Formula	Case	Method	Remark	Result
a free-standing (111) film of 5 cation layers cut from monoclinic (P21/c) ZrO2	with 4 × (O replaced by 2 F) on each face per 49 Å² cell	r²SCAN+rVV10	not checked against measurements	layer-resolved ECoN averaged over both slab faces, cation layer 1 from the surface 6.2; layer-resolved ECoN averaged over both slab faces, cation layer 2 from the surface 6.7; layer-resolved ECoN averaged over both slab faces, cation layer 3 from the surface 6.7
substrate-free HfO2 film 5 cation layers thick, cut parallel to the (101) plane of the non-polar Pbcn crystal	indices defined for lattice constants 4.9, 5.7, 5.2 Å, nothing adsorbed	r²SCAN+rVV10	not checked against measurements	layer-resolved ECoN averaged over both slab faces, cation layer 1 from the surface 4.6; layer-resolved ECoN averaged over both slab faces, cation layer 2 from the surface 5.5; layer-resolved ECoN averaged over both slab faces, cation layer 3 from the surface 5.8
slab model of the tetragonal Hf0.5Zr0.5O2 (112) surface (P42/nmc, free-standing, 8 cation layers)	uncapped, 2×1 surface supercell, Hf and Zr each occupying every other cation plane, face indexed on a 3.6 × 3.6 × 5.2 Å lattice	r²SCAN+rVV10	not checked against measurements; it may have no barrier to the lower form; only metastable	layer-resolved ECoN averaged over both slab faces, cation layer 1 from the surface 5.3; layer-resolved ECoN averaged over both slab faces, cation layer 2 from the surface 6.1; layer-resolved ECoN averaged over both slab faces, cation layer 3 from the surface 7.05; layer-resolved ECoN averaged over both slab faces, cation layer 4 from the surface 6.6